{"formula": "C3HClTe3", "sg": "#14", "case": "at 6 GPa", "xc": "rVV10", "electron effective mass m* [mₑ]": 0.62}
{"formula": "PdCs2F6", "sg": "#225", "xc": "r2SCAN", "electron effective mass m* [mₑ]": 3.28}
{"formula": "PbHgMg4Se4Te2", "sg": "#8", "case": "(010) in-plane biaxial strain of +3%, no out-of-plane cell relaxation", "xc": "LDA", "electron effective mass m* [mₑ]": 0.21}
{"formula": "CaSrCsO6Cl", "sg": "#146", "xc": "LDA", "electron effective mass m* [mₑ]": 0.63}
{"formula": "C9H7N5", "sg": "#2", "case": "at 4.5 GPa", "xc": "LDA", "electron effective mass m* [mₑ]": 3.07}
{"formula": "NbTlK2O4", "sg": "#121", "xc": "MS-PBEl", "remark": "doubtful", "electron effective mass m* [mₑ]": 2.60}
{"formula": "CdZn5Se4Te2", "sg": "P31m", "xc": "GLLB-SC", "electron effective mass m* [mₑ]": 0.11}
{"formula": "CTe2", "sg": "#166", "xc": "rVV10", "remark": "doubtful", "electron effective mass m* [mₑ]": 1.00}
{"formula": "SnSrF6", "sg": "#148", "xc": "r2SCAN", "electron effective mass m* [mₑ]": 0.70}
{"formula": "PbS", "sg": "P63mc", "case": "+1% biaxial strain in the (0001) plane", "xc": "GLLB-SC", "electron effective mass m* [mₑ]": 0.26, "experiment": "unstrained PbS (halite, Fm-3m): electron mass 0.16 m_e (density-of-states)"}
{"formula": "Be3N2", "sg": "#194", "case": "ε_biax = -1.5% in the (0001) plane", "xc": "optB88-vdW", "electron effective mass m* [mₑ]": 0.36}
{"formula": "P4S9", "sg": "#14", "case": "+1% axial strain in the [100] direction", "xc": "r2SCAN+D3(BJ)", "remark": "doubtful", "electron effective mass m* [mₑ]": 1.61}